Calculated properties

r2SCAN+rVV10 gives Cl2 adsorbed on bare Ti(0001) (coverage 0.84 per nm², reacted: split into 2 × Cl (on Ti), 1 Cl-Cl bond opened) (remark: the slab's magnetism is unchecked; the slab's magnetism is probably much exaggerated) a work function change on adsorption of 0.00 eV and a magnitude of the adsorbate's Hirshfeld spin moment of 0.26 μB.